Simulation summary

Task: estimate the DD-r2SCAN result for Mg on Hf's site next to interstitial H in HfZrO4 in Pc (net spin 1 μB at charge 0 and 0 μB at charge -1, in a metastable form at charge -1) (remark: one charge is never the lowest (negative U); from an extrapolated curve; such values missed their lab check).
Answer: relaxation energy (charge 0, from the geometry of charge -1) 1.36 eV and Huang Rhys factor (charge 0, from the geometry of charge -1) 36

Q: What does r2SCAN+rVV10 on rescaled rev-vdW-DF2 geometries give for As_Ta in ε-TaN(10-11) (N termination, site depth 0.6 Å) (As moves off-site on relaxation) (remark: the same calculation in rev-vdW-DF2 missed its lab check on pure metals; metastable, as the impurity lies lower away from the site; reference state: metastable, as a structure with a displaced host atom lies lower)?
A: The segregation energy (from the like site 3.7 Å deep, negative if this site is favored) is -4.62 eV.

Task: estimate the r2SCAN+rVV10//rev-vdW-DF2 result for H loss from adsorbed SiH3CH3 to give SiH2CH3* and H* on the Ni/Si termination of NiSi(111) in the presence of preadsorbed Si (2.6 atoms nm⁻²) (periodic surface cell of 1.16 square nanometres) (remark: the same calculation in rev-vdW-DF2 missed its lab check on clean surfaces' barriers).
Answer: activation barrier from the adsorbed reactant 0.28 eV, reverse activation barrier from the separately adsorbed products 1.20 eV, energy of the transition state relative to the gas-phase reactant -0.03 eV and energy of the transition state less that on the clean surface, both relative to the gas 0.27 eV

Task: estimate the LC-ωPBE-D3(BJ)/SMD//B3LYP-D4 result for In–O scission in In2O3 by NH2OH(aq) (attacking atom: O, cluster model: In(OH)2(H2O)-OIn(OH)2(H2O)) (3 additional explicit waters, etchant concentration 1 mol/L, via initial coordination of the entering group to the metal) (remark: this method missed its lab check; in ωB97M-V/SMD it lies below a neighboring minimum, so is no barrier from that side; includes the metal's uptake of water; the metal may hold too few waters; forms with a further bridge, which can be much lower, were left out).
Answer: Gibbs energy of the third transition state relative to the separated reactants (In-O breaks, 25 °C) -25.4 kJ/mol

Q: What does r2SCAN+rVV10 give for interstitial Co in 2H-MoSe2 in P63/mmc?
A: The distance from the Co atom to its nearest neighbour, Se (charge +1) is 2.25 Å and the distance from the Co atom to its nearest neighbour, Se (charge 0) is 2.22 Å.

Q: What does finite-field PBEsol give for those unreacted O-H bonds that were held in place (2 per cell) around the step O-H* + O-MoO2Cl* → (O)2MoO2* + HCl (earlier: MoO2Cl2 binds at O-H and loses Cl as HCl) on hydroxylated monoclinic HfO2(-111), with 2.3 terminal OH and 2.3 bridging OH per nm² (1.3 nm² cell) (remark: not checked against measurements; other bonds also changed, which the equation doesn't show; the product may have lower forms; each bond is taken as a local mode)?
A: The summed infrared intensity of their stretches (after the step, field normal to the surface) is 46 km/mol.

Q: What does RPBE//r2SCAN+rVV10 give for the removal of one surface atom as AlCl3(g) on hydroxylated α-Al2O3(1-102), with 4.1 terminal OH and 4.1 bridging OH per nm², after adsorbing 3.3 HCl per nm² (1.22 nm² cell) (remark: not checked against measurements; an upper bound; the starting surface has a lower form)?
A: The removal energy (at the easiest site found, with any ligands taken from the surface) is 3.75 eV.

Q: What does harmonic transition-state theory on optB88-vdW//rev-vdW-DF2 give for CH3CHCH3* → CH3CCH3* + H* on the Al-terminated Ni2Al3(10-11) surface (remark: the same calculation in rev-vdW-DF2 missed its lab check on barriers)?
A: The log10 of the forward rate constant in s⁻¹ (200 °C) is 0.6, the log10 of the forward rate constant in s⁻¹ (300 °C) is 2.9, the log10 of the forward rate constant in s⁻¹ (400 °C) is 4.5 and the log10 of the backward rate constant in s⁻¹ (300 °C, per site at unit coverages) is 3.1.

Task: estimate the transition-state theory on rev-vdW-DF2//r2SCAN+rVV10 result for the reaction O-SiH2(NEt2)* + H2O2 → O-SiH2(OOH)* + HNEt2 (co-reactant's ligand exchange; following O-H* + SiH2(NEt2)2 → O-SiH2(NEt2)* + HNEt2; the grafted Si is bonded to one O of the surface) on α-cristobalite SiO2(101) with a single-silanol density of 4.9 nm⁻² (computational cell spanning 1.63 nm^2) (remark: r2SCAN+rVV10 missed its lab check on barriers; other bonds change too).
Answer: log10 of the rate of crossing the barrier in s⁻¹ (from the gas at 1 Torr, per free site, 100 °C) 4.4, log10 of the rate of crossing the barrier in s⁻¹ (from the gas at 1 Torr, per free site, 200 °C) 3.8, log10 of the rate of crossing the barrier in s⁻¹ (from the gas at 1 Torr, per free site, 300 °C) 3.4, log10 of the rate of crossing the barrier in s⁻¹ (from the gas at 1 Torr, per free site, 400 °C) 3.1, log10 of the rate constant of crossing the barrier in s⁻¹ (from the adsorbed state, 100 °C) 8.8 and log10 of the rate constant of crossing the barrier in s⁻¹ (from the adsorbed state, 200 °C) 9.6

Task: estimate the DFT (r2SCAN) result for the Mn-N pair (Mn on Ir's site and interstitial N) in Ir in Fm-3m (108-site supercell, 1.80 Å apart, sharing no host neighbours, N beside 3 Ir).
Answer: change in the relaxation volume on pairing -1.8 Å³, largest displacement of a host atom 0.21 Å, Bader charge of Mn 1.07 e, shortest Mn-Ir distance 2.56 Å, displacement of Mn off the lattice site 0.23 Å and Bader charge of N -0.93 e

Q: What does HISS give for an O vacancy with 2 N in place of 2 O beside it near the interface of amorphous HfO2 on amorphous In2O3 (1.3 Å into the amorphous In2O3 from interface 1) (remark: one site in one model; the glass itself may hold the carrier; the defect moves or rebonds away from this site; an unsure charge correction; the same calculation in HSE06 missed its lab check)?
A: The transition level above valence band of amorphous In2O3 (+5/+2) is 2.58 eV.

Q: What does r2SCAN+rVV10 give for the band of the umbrella of CH3 bonded to O (one mode per cell) at the reacting site before the step OMe* → H2C=O* + H* (earlier: OMe is adsorbed alone) on bare Ru(0001) (1.0 nm² cell) (remark: such values missed their lab check in r2SCAN+rVV10)?
A: The harmonic wavenumber is 1441 cm-1 and the harmonic wavenumber with D in place of H is 1085 cm-1.